Simulation summary

4H-CSi, (B_C–O_C) defect complex, 4H polytype, charge -1, on the C site with 4 Si at 1.89 Å, atom: Si with 2 C at 1.88 to 1.89 Å and 1 B at 1.99 Å, 2.0 Å from the defect by r²SCAN → Bader charge of Si (ground state) 1.87 e, change in the Bader charge of Si (from the perfect crystal) -0.86 e
CoSi₂(111) (bare, Si-Co-Si termination), surface Si atom (bonded to 3 Co and 2 Si, and to O of the adsorbate; level with the adsorbate-free surface's top heavy atom) beside reacted acetic acid (split into C2H3O (on Co and Si) and OH (on Si)), coverage 0.91 per nm² by r2SCAN on r2SCAN+rVV10 geometries (remark: other products may be lower) → Bader charge of Si (ground state) 1.27 e, Bader charge of Si (with the core hole, counting its charge) 0.46 e
Rh (space group Fm-3m), Si diffusion via vacancies, on Rh's site, paired with a vacancy of Rh by r²SCAN → Bader charge of Si (at the transition state) 1.02 e, magnetic moment of Si (at the transition state) 0.0 μB, relaxation volume (at the transition state) -3.9 Å³, shortest Si-Rh distance (at the transition state) 2.28 Å
alpha-quartz O₂Si (space group P3₂21), C_O defect, charge -2, atom: Si with 3 O at 1.63 to 1.65 Å and 1 C at 1.78 Å, part of the defect by r²SCAN → Bader charge of Si (ground state) 3.11 e, change in the Bader charge of Si (from the perfect crystal) -0.12 e
beta-N₄Si₃, (C_Si–Oᵢ) defect complex, charge -2 by r²SCAN → Bader charge of Si (one atom 3.0 Å from the defect's centre) 3.07 e, Bader charge of N (one atom 3.1 Å from the defect's centre) -2.21 e, Bader charge of Si (one atom 3.2 Å from the defect's centre) 3.08 e, Bader charge of N (one atom 3.3 Å from the defect's centre) -2.31 e, Bader charge of Si (mean over 2 atoms 3.6 Å from the defect's centre) 3.08 e, Bader charge of N (one atom 3.8 Å from the defect's centre) -2.30 e
pristine NiSi(010) in the Pnma setting with b as the smallest lattice parameter, surface Si atom (bonded to H, 4 Ni and Si; 0.1 Å above the adsorbate-free surface's top heavy atom) beside reacted H2S (split into SH (on Si) and H (on Si)), coverage 0.89 per nm² by r2SCAN on r2SCAN+rVV10 geometries (remark: the thin slab distorts; the surface is metastable, as it has a lower form; other products may be lower) → Bader charge of Si (ground state) 0.86 e, Bader charge of Si (with the core hole, counting its charge) -0.06 e
Si(100)-(2×1), with one OH and one H on each dimer, and every OH on the same side of the row, surface Si atom (bonded to O and 2 Si, and to O of the adsorbate; 1.5 Å below the adsorbate-free surface's top heavy atom) beside reacted CO2 (inserted into a surface Si-Si bond), coverage 0.85 per nm² by r2SCAN on r2SCAN+rVV10 geometries (remark: other products may be lower) → Bader charge of Si (ground state) 1.54 e, Bader charge of Si (with the core hole, counting its charge) 0.83 e
Ru(0001) surface with a 1/4 ML p(2×2) oxygen adlayer in hcp hollow sites, Si atom (bonded to H and 3 C) of intact adsorbed SiHMe3, coverage 0.99 per nm² by r2SCAN on r2SCAN+rVV10 geometries (remark: at best metastable, as a reacted form is lower) → Bader charge of Si (ground state) 2.74 e, Bader charge of Si (with the core hole, counting its charge) 1.74 e, adsorbate's gain of Bader electrons with the core hole (which overstates the charge transfer) 0.44
zinc-blende SiGe (space group F-43m), Rh on Si's site, an ordered alloy, charge -1, atom: Si with 4 Ge at 2.33 to 2.40 Å, 4.1 Å from the defect by r²SCAN (remark: metastable, as the same atoms form a lower defect) → Bader charge of Si (ground state) 0.42 e, change in the Bader charge of Si (from the perfect crystal) 0.07 e
gaseous (di-sec-butylamino)silane (SiH3(NsBu2)), Si atom (bonded to 3 H and N), isolated molecule by r2SCAN on r2SCAN+rVV10 geometries → Bader charge of Si (ground state) 2.73 e, Bader charge of Si (with the core hole, counting its charge) 2.11 e
GaInO₄Zn (space group P2/m), (Si_Ga–v_Zn) defect complex, Ga and Zn ordered in rows, charge -1, atom: Si with 4 O at 1.62 to 1.68 Å, part of the defect by r²SCAN → Bader charge of Si (ground state) 3.20 e
amorphous Al₂O₃ bearing 7.2 OH groups per square nanometer, Si atom (bonded to H and 3 Cl, and to O of the surface) of intact adsorbed SiHCl3, coverage 0.90 per nm² by r2SCAN on r2SCAN+rVV10 geometries (remark: one small patch, and a learned potential made the glass; the surface is metastable, as it has a lower form; at best metastable, as a reacted form is lower; a bond of the surface opens) → Bader charge of Si (ground state) 2.88 e, Bader charge of Si (with the core hole, counting its charge) 2.23 e, adsorbate's gain of Bader electrons with the core hole (which overstates the charge transfer) 0.23
zincite (OZn), (Li_Zn–Si_Zn) defect complex, charge +1, atom: Si with 4 O at 1.64 to 1.67 Å, part of the defect by r²SCAN → Bader charge of Si (ground state) 3.19 e
CTi (space group Fm-3m), Si diffusion via vacancies, on Ti's site, paired with a vacancy of Ti by r²SCAN → Bader charge of Si (in the lowest state) 2.52 e, magnetic moment of Si (in the lowest state) 0.0 μB, relaxation volume (in the lowest state) -3.3 Å³, shortest Si-C distance (in the lowest state) 1.90 Å
HfO₄Si (space group I4₁/amd), Sb_Hf defect, charge -1, atom: Si with 4 O at 1.61 to 1.63 Å, 3.0 Å from the defect by r²SCAN → Bader charge of Si (ground state) 3.19 e, change in the Bader charge of Si (from the perfect crystal) 0.00 e
pristine TiN(100), Si atom (in ClH2Si; bonded to 2 H and Cl, and to Ti of the surface) of reacted SiH2Cl2 (split into ClH2Si (on Ti) and Cl (on Ti)), coverage 0.86 per nm² by r2SCAN on r2SCAN+rVV10 geometries (remark: other products may be lower) → Bader charge of Si (ground state) 1.51 e, Bader charge of Si (with the core hole, counting its charge) 0.95 e, adsorbate's gain of Bader electrons with the core hole (which overstates the charge transfer) 0.71